DFT results

Q: What does r²SCAN+D3(BJ) give for WNbS$_{3}$Se in P3m1?
A: The K$_{0}$ is 58 GPa.